DFT results

1. trigonal Au7 I1 P10 (P-31m): r2SCAN smallest phosphorus–phosphorus separation d<sub>min</sub> 2.22 Å, nearest-neighbour Au–P distance 2.32 Å, nearest-neighbour Au–I distance 3.10 Å
2. cubic Se8 Si1 V4 (F-43m): r2SCAN DOS-weighted average phonon frequency ω<sub>av</sub> 186 1/cm, Debye characteristic temperature from the first moment of the phonon spectrum 356 K, largest gap in the phonon spectrum 31 1/cm, E<sub>ZPE</sub> 34.5 meV/atom, c<sub>v</sub> at 298 K 0.347 J/g·K
3. monoclinic Ge1 O6 Te2 (P2<sub>1</sub>/c), temperature: 300 K: r2SCAN cubic anharmonic force as a percentage of the harmonic force at classical thermal displacements 14, four-phonon percentage of the total scattering rate of heat-carrying phonons 6, percentage contribution of tunneling to thermal conductivity 3
4. tetragonal O4 Sr2 Tc1 (I4/mmm): r2SCAN √⟨u²⟩ per Cartesian component for Sr at 0 K 0.040 Å, √⟨u²⟩ per Cartesian component for Tc at 0 K 0.029 Å, √⟨u²⟩ per Cartesian component for O at 0 K 0.060 Å
5. tetragonal Cu1 K5 O2 Po1 (P4/mmm): r2SCAN+rVV10 average on-site force constant of K 35 N/m, average on-site force constant of Cu 218 N/m, average on-site force constant of Po 45 N/m, average on-site force constant of O 138 N/m
6. InGaN2 (Pmc21), at 300 K: r2SCAN a-axis lattice thermal conductivity 87 W/(m·K), phonon thermal conductivity along b 63 W/(m·K), c-axis lattice thermal conductivity 70 W/(m·K)
7. hexagonal Au1 Sc1 Si1 (P-6m2), holes: r2SCAN + spin-orbit coupling (remark: The undoped crystal's own electrons and holes change the coefficient by 10 μV/K or more up to 10²⁰ per cm³ at 300 K, up to 10²⁰ at 600 K and up to 10²⁰ at 900 K, and the second set's often at heavier doping and lower temperature too. Those values, of which some even have their sign reversed, hang on the overlap, and on giving electrons and holes the same relaxation time. r2SCAN can close a real gap. HSE06 gives these bands no gap) max. power factor/τ (T = 300 K) 1.2 ×10¹⁰ W/(m K² s), max. power factor/τ (T = 600 K) 3.2 ×10¹⁰ W/(m K² s), max. power factor/τ (T = 900 K) 4.5 ×10¹⁰ W/(m K² s)
8. monoclinic Lu15 O24 Sc1 (C2), temperature: 600 K: r2SCAN cubic anharmonic force as a percentage of the harmonic force at classical thermal displacements 20, four-phonon percentage of the total scattering rate of heat-carrying phonons 5, percentage contribution of tunneling to thermal conductivity 14
9. tetragonal Al2 Ca1 Te4 (P4/nbm): r2SCAN and r2SCAN+rVV10 high-frequency relative permittivity 7.15, lattice contribution to the static dielectric constant 5.18, refr. index 2.67, double refraction 0.272, sub-bandgap reflectance 0.208, electronic contribution to the polarizability 35.1 Å³ per formula unit
10. SrSn3O4 (P-62c): r2SCAN average high-frequency dielectric constant ε<sub>∞</sub> 5.77
11. triclinic P10 Si7 Sr1 (P1): r2SCAN highest thickness-shear piezoelectric coupling K² 2.8 %, largest effective e<sub>31</sub> of a substrate-clamped film 0.53 C/m2, largest energy harvesting figure of merit e<sub>31</sub>,f²/ε 1.9 GPa
12. rhombohedral Sb4 Te3 (R-3m): r2SCAN+rVV10 enthalpy of formation -0.09 eV atom⁻¹